Simulation summary

Within PBEsol, AgAuCs6O2 (P-6m2, no. 187) is found to have an average ε∞ of 5.189 and a direction-averaged n(0) of 2.278.
ordered In0.2Ga0.4Al0.4P (I-4m2, no. 119) was studied in r2SCAN+D3(BJ)-ATM, where its average ε∞ equals 8.530 and its direction-averaged n(0) equals 2.921.
AgB2CuSe4 (I-4, no. 82) was studied in PBEsol, where its average ε∞ equals 9.764 and its direction-averaged n(0) equals 3.125.
Within PBEsol, Cd5PbS6 (C2/m, no. 12) (remark: doubtful) is found to have an average ε∞ of 11.58 and a direction-averaged n(0) of 3.403.
Cs2F4InK (Cm, no. 8) was studied in PBEsol, where its average ε∞ equals 2.764 and its direction-averaged n(0) equals 1.663.
Within PBEsol, I6LaNaTl2 (R3, no. 146) is found to have an average ε∞ of 4.457 and a direction-averaged n(0) of 2.111.
Within PBEsol, ordered Al0.75In0.25O (Amm2, no. 38) is found to have an average ε∞ of 4.615 and a direction-averaged n(0) of 2.148.
rock-salt strontium sulphide (Fm-3m, no. 225) was studied in SG4, where its average ε∞ equals 4.812, its direction-averaged n(0) equals 2.194 and its Δn (ne − no) equals 0.000. In the lab, it shows an electronic permittivity of 4.4 (rock-salt) and a refractive index of 2.107 (B1, at 589 nm).
ordered Al0.75In1.25O3 (Imm2, no. 44) was studied in PBEsol, where its average ε∞ equals 4.689 and its direction-averaged n(0) equals 2.165.
Within SG4, RhSeI (P21/m) (remark: doubtful) is found to have an average ε∞ of 13.69 and a direction-averaged n(0) of 3.700.
Cu2GeS2Te (Imm2) was studied in HLE16 (remark: doubtful), where its average ε∞ equals 8.646 and its direction-averaged n(0) equals 2.941.
AlGa2In3P6 (Cm, no. 8) was studied in r²SCAN, where its average ε∞ equals 9.169 and its direction-averaged n(0) equals 3.028.